First-principles data

[r²SCANh] SnGe3Si (space group Cm): formation energy from the elements = 0.0 eV atom⁻¹
[r²SCAN] monoclinic Ca4Ga7AlO16 (space group Pm): ρ_calc = 5.44 g/cc, formation energy ΔE_cp relative to the most competing phases = 12 meV atom⁻¹, cohesion energy = 5.31 eV atom⁻¹
[r²SCAN+U+rVV10] triclinic LiBa6CaLa6NiW6O36 (space group P1): ρ_calc = 7.41 g/cc, formation energy ΔE_cp relative to the most competing phases = 10 meV atom⁻¹
[r²SCAN] ThFe2B2 (space group Fddd), (100) surface, no spin: WF = 3.7 eV
[r²SCAN] orthorhombic Sm2O2(CO3) (space group Cmcm), (310)-oriented surface (remark: 4f levels left out): IP = 6.0 eV
[r²SCAN] tetragonal ReAu3AlSi (space group P4/nmm): cell volume per atom = 16 Å³/atom
[r²SCAN+U] tetragonal Pt2TiO6 (space group P42/mnm): G-modulus = 85 GPa, Young modulus = 229 GPa
[HSE] tetragonal Pb2CrO4 (space group P42/mbc): computed energy gap = 0.8 eV
[r²SCAN] Be2GaGeSiN5 (space group C2221): cell volume per atom = 9 Å³/atom
[r²SCAN] tetragonal Zr2CuBi3 (space group P-4m2): formation energy from the elements = -0.2 eV atom⁻¹
[r²SCAN+D4] rhombohedral Sb4Se3 (space group R-3m): compression modulus = 33 GPa
[HSE] tetragonal LiBa2AgTe2F2 (space group P-4m2): computed energy gap = 2.9 eV
[r²SCAN] orthorhombic Zr3Co4Si4 (space group Immm): net magnetization = 0.0 μ_B/atom
[HSE] PaO(CO3)(OH) (space group P21): computed energy gap = 3.9 eV
[HSE] Ga2Al8As5P5 (space group C2): computed min. direct gap = 1.98 eV, ρ_calc = 3.39 g/cc, formation energy ΔE_cp relative to the most competing phases = 8 meV atom⁻¹
[r²SCAN] triclinic Ca2Cd15Al2Si6O32 (space group P-1): cell volume per atom = 14 Å³/atom
[r²SCAN+rVV10] (11-1) monoclinic LiVO2(OH)2 surface (space group C2/c): surface formation energy = 0.5 J/m^2
[r²SCAN] monoclinic ScAlB2O6 (space group C2/c), neutral O vacancy: total magnetic moment difference (cell with one vacancy minus perfect cell) = 0.00 μ_B
[r²SCAN+rVV10] monoclinic Cs2BeI4 (space group C2/m): ρ_calc = 4.26 g/cc, formation energy ΔE_cp relative to the most competing phases = 35 meV atom⁻¹, cohesion energy = 2.93 eV atom⁻¹
[r²SCAN] tetragonal Pb3HfO8 (space group P-421m): compression modulus = 164 GPa
[r²SCAN] (110) triclinic Ca2CrN3 surface (space group P-1): r²SCAN adsorption energy E_ads of molecularly adsorbed NH3 = -0.96 eV
[r²SCAN+rVV10] rhombohedral KAc3GeTe3 (space group R3m): ρ_calc = 6.32 g/cc, formation energy ΔE_cp relative to the most competing phases = 45 meV atom⁻¹, cohesion energy = 4.56 eV atom⁻¹
[OFR2] orthorhombic NiP2 (space group Pnnm): net magnetization = 0.0 μ_B/atom
[r²SCAN] tetragonal TcSn15Ge32Si16 (space group P-4): compression modulus = 69 GPa